DFT results

A C atom (bonded to H, N and C; one of 2 alike) of intact adsorbed pyridine on hydroxyl-covered m-HfO₂(1̄11) with terminal OH at 2.3/nm², bridging OH at 2.3/nm² and H₂O at 2.3/nm² (at a coverage of 0.76/nm²) was studied in PBEsol ΔSCF on r2SCAN+rVV10 geometries (remark: its lab check passed, but had no case like this), where its C 1s binding energy (referenced to the vacuum level of the adsorbate-free surface, calibrated to one measured line) equals 291.03 eV.
A C atom (in C4H10GaO; bonded to 3 H and C; one of 2 alike) of the adsorbed product of the step O-GaEt2* + N2O → O-GaEt(OEt)* + N2 (earlier: GaEt3 binds at O-H and loses Et as C2H6) on hydroxyl-covered β-Ga₂O₃(010) slab with 5.8 terminal and 5.8 bridging OH per nm² of surface (at a coverage of 0.73/nm²) was studied in HSE06 ΔSCF on r2SCAN+rVV10 geometries (remark: its lab check passed, but had no case like this; the product may have lower forms), where its C 1s binding energy (referenced to the vacuum level of the adsorbate-free surface, calibrated to one measured line) equals 290.12 eV.
A C atom (in C5CrO5; bonded to O and Cr; one of 5 alike) of the adsorbed product of the step Cr(CO)6 → Cr(CO)5* + CO on β-Si3N4(0001) with 6.0 NH2 and 6.0 NH per nm² (coverage 0.67 per nm²) was studied in HSE06 ΔSCF on r2SCAN+rVV10 geometries (remark: its lab check passed, but had no case like this; the product may have lower forms; less sure, as electrons probably drifted into a level that the hole pulls down), where its C 1s binding energy (referenced to the vacuum level of the adsorbate-free surface, calibrated to one measured line) equals 291.25 eV.
A C atom (in C6H14AlO2; bonded to 3 H and C; one of 4 alike) of the adsorbed product of the step O-H* + Al(OiPr)3 → O-Al(OiPr)2* + iPrOH on hydroxylated α-Al2O3(0001), with 15.3 bridging OH per nm² (coverage 0.73 per nm²) was studied in PBEsol ΔSCF on r2SCAN+rVV10 geometries (remark: its lab check passed, but had no case like this; the product may have lower forms), where its C 1s binding energy (referenced to the vacuum level of the adsorbate-free surface, calibrated to one measured line) equals 288.82 eV.
Within r2SCAN ΔSCF on r2SCAN+rVV10 geometries, a C atom (in a molecule with no bond to the surface; bonded to 2 H, N and C; one of 8 alike) of intact adsorbed Hf(NEt2)4 on α-cristobalite SiO2(101) with 2.4 OSiMe3 and 2.4 OH per nm² (coverage 0.61 per nm²) (remark: its lab check passed, but had no case like this; one of several forms of this termination) is found to have a C 1s binding energy (referenced to the vacuum level of the adsorbate-free surface, calibrated to one measured line) of 290.00 eV.